Calculated properties

Formula; Symmetry; System; Functional; Remark; Result
bare amorphous Al2O3; -; "O atom (bonded to H and C; donating an H bond to O) of intact adsorbed acetic acid, coverage 0.90 per nm²"; r²SCAN ΔSCF on r²SCAN+rVV10 geometries; "one small patch, and a learned potential made the glass; at best metastable, as a reacted form is lower"; "core-level O 1s binding energy (from the vacuum level of the adsorbate-free surface, calibrated to one measured line) 540.01 eV; core-level O 1s binding-energy shift (relative to the substrate's own line) 3.14 eV; initial-state part of the O 1s shift (relative to the substrate's own line) 2.55 eV; final-state (screening) part of the O 1s shift (relative to the substrate's own line) 0.59 eV"
acetic acid attack in water that cleaves the Zr–O bond of a Zr(OH)3-OZr(OH)3 cluster used to model ZrO2; -; extra explicit waters: 3, etchant: 1 M, path: new group binds to the metal first; LC-ωPBE-D3(BJ)/SMD//B3LYP-D4; "this method missed its lab check; includes the metal's uptake of water; the metal may hold too few waters; forms with a further bridge, which can be much lower, were left out"; "Gibbs energy of the reactant complex relative to the separated reactants (25 °C) -63.4 kJ/mol; Gibbs energy of the first transition state relative to the separated reactants (Zr-O forms and H transfer, 25 °C) -57.3 kJ/mol; Gibbs energy of the first intermediate relative to the separated reactants (with the bond whole and a new group other than water on the metal, 25 °C) -114.7 kJ/mol; Gibbs energy of the second intermediate relative to the separated reactants (with the bond whole and a new group other than water on the metal, 25 °C) -77.6 kJ/mol; Gibbs energy of the third transition state relative to the separated reactants (Zr-O breaks, 25 °C) -66.2 kJ/mol; Gibbs energy of the product complex relative to the separated reactants (25 °C) -74.4 kJ/mol"
Ni3Si; Pm-3m, #221; platinum diffusion via vacancies, Ni-site species + V_Ni pair, chemical-potential range cut off by elemental precipitation or spontaneous vacancies, stability against other compounds not imposed; r2SCAN; "this method missed its lab check; an upper bound; diffusion in real samples may be far faster"; "activation energy of diffusion with equilibrium vacancies (Ni-rich) 2.57 eV; activation energy of diffusion with equilibrium vacancies (Si-rich) 1.99 eV"
V_Al near the Al0.25Ga0.75N/GaN(0001) interface, with the Al0.25Ga0.75N pseudomorphic; -; 1.0 Å into Al0.25Ga0.75N from interface 2, N-face GaN (000-1) / Al0.25Ga0.75N, 4-fold N coordination; TASK; "one site in one model; shallow levels aren't counted; the defect moves or rebonds away from this site"; "stable charge with the Fermi level at the VBM of GaN 3 e; stable charge with the Fermi level at the CBM of GaN -3 e"
Ir(111), with a quarter layer of O in fcc hollows (2×2); -; C atom (bonded to H and C, and to O of the surface) of intact adsorbed C2H2, coverage 0.98 per nm²; PBEsol ΔSCF on r²SCAN+rVV10 geometries; a bond of the surface opens; core-level C 1s binding energy (from the Fermi level, calibrated to one measured line) 285.09 eV
Co_2 cluster on α-cristobalite SiO2(101) (4.9 NH2/nm²); -; no chemical reaction with the support; PBEsol; "the same calculation in r2SCAN+rVV10 missed its lab check; may include a change of the surface itself; rests on an intact structure that is metastable against reacting with the surface; the surface is metastable, as it has a lower form"; energy of the heaped or upright form less the flat-lying form -0.57 eV
boron interstitial near the heterointerface of an amorphous SiO2 film on amorphous InGaZnO4; -; on the a-SiO2 side, 0.6 Å from interface 2, bonds to O: 3 at charge +3, 3 at charge +1; r2SCAN; "one site in one model; includes a wider rearrangement of the stack; the defect moves or rebonds away from this site; not converged with the cell's size; an unsure charge correction; the same calculation in HSE06 missed its lab check"; effective correlation energy U (charge +2) -2.73 eV
β-Si3N4(0001) terminated with 6.0 NH2 and 6.0 NH groups per nm²; -; "reaction N-Ta(NH2)(NMe2)3* + NH3 → N-Ta(NH2)2(NMe2)2* + HNMe2 (co-reactant's ligand exchange; following N-H* + Ta(NMe2)5 → N-Ta(NMe2)4* + HNMe2 and then N-Ta(NMe2)4* + NH3 → N-Ta(NH2)(NMe2)3* + HNMe2; the grafted Ta is bonded to one NH of the surface), 1.50 nm² supercell"; r²SCAN+rVV10; -; "highest occupied level of the slab (before the step, relative to vacuum) -4.34 eV; lowest unoccupied level of the slab (before the step, relative to vacuum) -1.00 eV; change in the cell's outward dipole (at the transition state, from the surface before the step) -0.09 e Å"
zincblende GaAs; -; interstitial titanium atom, charge +1, spin 3/2, about Td symmetry, nucleus: Ti with 4 Ga at 2.63 Å and 6 As at 2.85 Å, part of the defect and with the most spin; r²SCAN on HSE06 geometries; not checked against measurements; quadrupole coupling eQVzz/h of ⁴⁷Ti 0.00 MHz
cation–anion co-doped tetragonal HfO2 (P42/nmc) with Y on 6.25% of cation sites and H on 3.12% of anion sites; -; no applied stress, one SQS realization with cell contents Hf30Y2O62H2; PBEsol; the same calculation in r2SCAN+rVV10 missed its lab check; energy relative to the polar Pca21 phase 58.5 meV per formula unit
gallium zinc oxide (amorphous, 1 Ga per 1 Zn); -; Zn atom (bonded to 5 O at 1.97 to 2.22 Å), non-defective cell, melt-quench realization 4; r²SCAN with semicore states; "such values missed their lab check; a learned potential made the glass"; quadrupole coupling C_Q of ⁶⁷Zn -15.0 MHz
oxygen vacancy in amorphous In–Ga–Zn–O (In:Ga:Zn = 2:1:2); -; model 1 (161 atoms/cell); HISS; "a learned potential made the glass; not checked against measurements; corrected for the glass's own relaxation"; long-range migration barrier from the deepest site (charge +2) 1.82 eV
the reaction Ru(CH2CHCHCH2)(PhEt)* → Ru(CH2CHCHCH)(PhEt)* + H* on Ru(0001); -; PhEt: ethylbenzene; harmonic transition-state theory on RPBE//rev-vdW-DF2; a bond is so stretched that an adsorbate may be little more than its pieces; "log10 of the forward rate constant in s⁻¹ (200 °C) 7.5; log10 of the forward rate constant in s⁻¹ (300 °C) 8.4; log10 of the forward rate constant in s⁻¹ (400 °C) 9.1"
8-formula-unit perovskite SrZrO3 cell containing 2 Ta in place of Zr and 1 vacant Sr site; -; lowest-energy config. found, stress = 0, SG P1, pseudocubic a ≤ b ≤ c; PBEsol on r²SCAN+rVV10 geometries; this method missed its lab check; "optical permittivity along a 4.72; optical permittivity along b 4.70; optical permittivity along c 4.78"
indium zinc oxide (amorphous, 1 In per 2 Zn); -; O atom (bonded to 2 In and 2 Zn at 1.97 to 2.28 Å), non-defective cell, melt-quench realization 3; LAK on r²SCAN geometries; "such values missed their lab check; a learned potential made the glass"; quadrupole coupling C_Q of ¹⁷O 2.53 MHz
AlH(CH3)2* → Al(CH3)2* + H* on F-precovered, Al-terminated Al3Ti(110) (15.0 F/nm²); -; surface cell area 1.4 nm²; optB88-vdW//rev-vdW-DF2; "this method puts whole depositions too far uphill; the surface itself rearranges; an adsorbed state may be short-lived; the layer has a lower arrangement that the search missed; may include a further rebuilding of the surface"; reaction energy (each species adsorbed separately) -1.24 eV
atomic O on the Al-terminated Al3Ta(110) surface; -; 1.4 O atoms/nm², most stable site; rev-vdW-DF2; -; distance from O to the nearest Ta 2.32 Å
ordered Hf0.5Zr0.5O2; Pc, #7; scandium–vacancy complex (Sc_Hf–V_O), polar orthorhombic phase, Hf and Zr in alternate (001) planes, charge 0, spin 1/2, on the O site with 2 Hf and 1 Zr at a mean 2.11 Å, about C1 symmetry, nucleus: O with 2 Hf at 2.02 to 2.20 Å and 1 Zr at 2.15 Å, 4.06 Å from the atom with the most spin; PBEsol on HSE06 geometries; -; "isotropic ¹⁷O hyperfine coupling a -6.26 MHz; axial ¹⁷O hyperfine coupling b (A∥ = a + 2b) -1.65 MHz; quadrupole coupling eQVzz/h of ¹⁷O 1.45 MHz; net spin on the atom (in its Voronoi cell) 0.035 electrons"
β-ZrF4 (100) surface; -; reaction Zr(CH3COO)3* + F* + CH3COOH(g) → Zr(CH3COO)4* + HF(g) at a top Zr atom (originally bonded to 6 F), 1.54 nm² surface cell; rev-vdW-DF2//r²SCAN+rVV10; "not checked against measurements; a state may be metastable"; reaction energy of the ligand's uptake 0.87 eV
a-GeSe2; -; one H2O molecule; transition-state theory on r²SCAN+rVV10; "not checked against measurements; a learned potential made the glass; may hold only below about 10^3 Pa; uncertain by an order of magnitude or more; a real film may be far more permeable; in some cells a lower path may be missing, or the top is approximate, as no saddle converged, or one of the path's saddles is unconfirmed, so the barrier may be too low"; log10 of the permeability in mol/(m s Pa) (dilute gas, 25 °C, median over 5 cells) -16.2
beta-Ga2O3; -; substitutional vanadium on the gallium site, direction-averaged, octahedral Ga position, defect charge +2, carrier scattering of phonons omitted; r²SCAN + T-matrix and Boltzmann transport; "this method missed its lab check on dopants that give free carriers; the defect's scattering is probably a little low; the change in the bonds probably reaches beyond the atoms calculated"; "lattice thermal conductivity at 300 K (1e17 defects/cm³) 18.7 W/(m K); lattice thermal conductivity at 300 K (1e18 defects/cm³) 18.7 W/(m K); lattice thermal conductivity at 300 K (1e19 defects/cm³) 18.2 W/(m K); lattice thermal conductivity at 300 K (1e20 defects/cm³) 15.1 W/(m K); lattice thermal conductivity at 300 K (1e21 defects/cm³) 8.36 W/(m K)"
a 3-atom Zn cluster on bare β-Mo2N(001); -; unreacted with the surface; PBEsol; the same calculation in r2SCAN+rVV10 missed its lab check; energy of the heaped or upright form less the flat-lying form 1.55 eV
ZnInGaO4; R3m, #160; substitutional potassium on the indium site, ordered cell, defect charge -2; PBEsol; its small supercell probably lowers the symmetry; "distance from K to O (the 3 nearest O) 2.48 Å; stretching force constant between K and O (the 3 nearest O) 2.7 eV/Å²; distance from K to O (the 4th to 6th nearest O) 2.50 Å; stretching force constant between K and O (the 4th to 6th nearest O) 2.4 eV/Å²"
an N dangling bond (backed by two Si) near the interface of nitrided SiO2 on Si(110); -; 0.3 Å into the amorphous SiO2 from interface 2, total charge 0, reaction: N-H → bare N + H on a nearby anion; r2SCAN; "one path at one site in one model; the end is hardly a minimum; only H's modes are counted, with one too many at the saddle; not checked against measurements"; "zero-point correction to the forward barrier (with hydrogen) -0.101 eV; zero-point correction to the forward barrier (with deuterium) -0.072 eV; zero-point correction to the reverse barrier (with hydrogen) -0.090 eV; zero-point correction to the reverse barrier (with deuterium) -0.064 eV; zero-point correction to the reaction energy (with hydrogen) -0.012 eV; zero-point correction to the reaction energy (with deuterium) -0.008 eV"
hexagonal BN; -; carbon–oxygen complex (C_B–O_N), at the experimental lattice parameters, charge state 0; r2SCAN; -; "Bader charge of B (one atom 3.3 Å from the defect's centre) 2.21 e; Bader charge of B (one atom 3.4 Å from the defect's centre) 2.23 e; Bader charge of B (one atom 3.6 Å from the defect's centre) 2.22 e"
N segregant at the Σ3 (112)[1-10] STGB in bcc Ta; -; one segregated atom for every 0.80 nm² of boundary; r2SCAN; this method missed its lab check; segregation energy from an interstitial site in bulk Ta (negative if bound) (most stable site) -0.39 eV
clean Au(111) surface; -; "band of the rock of CH3 bonded to N (the highest in wavenumber of 4 such; one mode per cell) at the reacting site after the step SiMe3(NMe2) → SiMe3* + NMe2*, cell area 1.2 nm²"; rev-vdW-DF2; "not checked against measurements; the real surface's full reconstruction is left out; the product may have lower forms"; infrared intensity (per cell, field normal to the surface) 0.1 km/mol
rutile cell of 16 TiO2 formula units with 1 Ti replaced with Bi and 1 H inserted interstitially; -; lowest-energy configuration in the search, zero-stress geometry, symmetry P1, a ≤ b along the parent rutile axes; LDA; "the same calculation in PBEsol on the r2SCAN+rVV10 structure missed its lab check; the rutile cell can't hold a distortion that may lower it"; "optical permittivity along a 7.35; optical permittivity along b 7.44; optical permittivity along c 8.64"
bare Cu2O(111); -; "C atom (in C5H8N2; bonded to H, C and N; one of 2 alike) of reacted 1,3-dimethylimidazol-2-ylidene (turned into C5H8N2O (with O from the slab, with no bond to the surface)), coverage 0.81 per nm²"; PBEsol ΔSCF on r²SCAN+rVV10 geometries; "not checked against measurements; another termination may be more stable; the surface is metastable, as it has a lower form; includes a rearrangement of the slab; other products may be lower; less sure, as electrons probably drifted into a level that the hole pulls down"; core-level C 1s binding-energy shift (relative to C bonded to H, C and N in gaseous IMe) 0.41 eV
reaction Al(N(CH3)2)2(Cp)* → Al(N(CH3)2)2* + (Cp)* on Al/Cu-terminated η2-CuAl(001) (axes b < c < a); -; -; optB88-vdW//rev-vdW-DF2; "this method puts whole depositions too far uphill; an adsorbate's ring lies on the surface, and has nearly left its metal"; reaction energy (each species adsorbed separately) -0.27 eV
arsenic-substituted AlN in the wurtzite structure at an anion-site concentration of 2.08%; -; zero stress, Al48N47As supercell, homogeneous polarization switching via the layered hexagonal phase; LDA; "the same calculation in r2SCAN+rVV10 missed its lab check; real films switch at far lower fields"; "intrinsic coercive field from the path's steepest slope (forward) 28.6 MV/cm; intrinsic coercive field from the path's steepest slope (backward) 28.6 MV/cm"
S on As's site with added H near the interface of Al2O3 on As-terminated In0.5Ga0.5As(001); -; 4.0 Å deep in In0.5Ga0.5As, interface 1, top As-terminated In0.5Ga0.5As(001)/Al2O3 interface; HSE06; one site in one model; "net spin moment (charge state +1) 1 μB; largest Hirshfeld spin of one atom, on Ga (charge state +1) 0.26 μB"